{"compound": "sigma-5 (310)[001] symmetric tilt grain boundary in fcc Rh with Ru impurity", "system": "0.91 nm² per solute atom", "method": "RPBE", "remark": "the same calculation in r2SCAN missed its lab check", "segregation energy at the preferred site with respect to the substitutional position in bulk Rh (negative = exothermic) [eV]": -0.08}